Simulation summary

A 2D sheet of monoclinic HfS₄Sn (P2₁/m, monoclinic) (2 monolayers) was studied in rev-vdW-DF2, where its ionisation energy equals 6.74 eV. In substituting for Ti in Ti2Pd3 (C2/m) (1 in 12) was studied in vdW-DF2 (remark: doubtful: it includes the strain energy of another functional's geometry), where its substitutional energy equals 0.29 eV. Within r2SCAN, cubic AlCr₆Ge (Pm3̄, cubic) is found to have a volume of 11.7 Å³ per atom. Within HSE06, Si substituting for N in In4NAs3 (P-4m2) (1 in 4) (remark: doubtful: it includes the strain energy of another functional's geometry) is found to have a substitutional energy of -0.01 eV.